Computed values

r2SCAN with HSE06 band edges predicts that ScNi in contact with AlGaSb2 (001) (remark: this method failed its lab check) has a Schottky barrier height for electrons of 0.26 eV and a Schottky barrier height for holes of 0.59 eV.

r2SCAN+rVV10 with HSE06 band edges predicts that a film of ScSb (100) on InSe (0001) [P63/mmc] (remark: this method failed a lab check: a barrier's change between two metals on one substrate) has a Schottky barrier height for electrons of -0.24 eV and a Schottky barrier height for holes of 1.36 eV.

r2SCAN+rVV10 with HSE06 band edges gives 1L WSSe (S side down) on a TaC (100) electrode (remark: this method failed a lab check: a barrier's change between two contacts, against spectra) a Schottky barrier height for electrons of 0.185 eV and a Schottky barrier height for holes of 1.745 eV.

r2SCAN with HSE06 band edges gives Rh on InGaAs2(110) (remark: this method failed a lab check: a barrier's change between two contacts on one III–V crystal; this method failed a lab check: a barrier's change between two nitrides or other such compounds on Si or Ge) a Schottky barrier height for electrons of 0.00 eV and a Schottky barrier height for holes of 0.52 eV.